crystal & space group & system & method & result \\
\hline
Cd5SSe2Te2 & R3m & - & PBEsol & formation energy -0.39 eV per atom \\
Al$_{2}$PSb & P3m1, trigonal & pressure: 2 GPa & PBEsol on HSE06 bands + spin-orbit coupling & electron mobility at 300 K (mean over directions) 1598 cm²/(V s); electron mobility at 300 K (in the basal plane) 1815 cm²/(V s); electron mobility at 300 K (along c) 1166 cm²/(V s); hole mobility at 300 K (mean over directions) 588.8 cm²/(V s); hole mobility at 300 K (in the basal plane) 816.0 cm²/(V s); hole mobility at 300 K (along c) 134.4 cm²/(V s) \\
barium magnesium oxide (BaMgO$_{2}$) & P4/nmm, tetragonal & - & HSE06 & volume 15.0 Å³ per atom \\
Ru$_{3}$PtNi$_{2}$ intermetallic & P3m1, trigonal & - & PBEsol+SOC & density of states within about 0.2 eV of the Fermi level 1.296 states/eV per atom; largest spin moment on one atom 0.569 μB; largest orbital moment on one atom, in size 0.057 μB \\